First-principles data

crystal & symmetry & system & theory & remark & vacuum work function [eV] \\
\hline
monoclinic Mo$_{3}$IrPt$_{2}$(1 0 0) surface & #10 & 9.7 Å thick film & r²SCAN & - & 5.08 \\
Nb3Pd & - & (010) film, about 9 Å thick ({110} on the underlying cubic axes), with Cr for the outermost Nb & HSE06 & doubtful: the run may have ended in a false, metastable or unconverged electronic or spin state & 3.75 \\
tetragonal SrPd$_{2}$Ge$_{2}$(1 0 0) surface & #139 & 6.6 Å thick film & r2SCAN+rVV10 & - & 3.70 \\
orthorhombic Hf$_{2}$MoPtSi$_{2}$(1 1 0) surface & #26 & 10.1 Å thick film & rev-vdW-DF2 & - & 4.88 \\
monoclinic Sc$_{5}$Co$_{2}$(0 0 1) surface & #15 & 9.5 Å thick film & r2SCAN+rVV10 & - & 3.42 \\
AgP$_{2}$F$_{12}$ & - & As dopant on a P site in a sheet, 1 out of 6 & HSE06 & - & 10.32 \\
orthorhombic Fe$_{5}$Si(0 1 0) surface & #65 & 11.8 Å thick film & HSE06 & doubtful & 4.89 \\
orthorhombic RuRh$_{5}$Al$_{6}$(0 0 1) surface & #71 & 18.9 Å thick film & HSE06 & - & 4.67 \\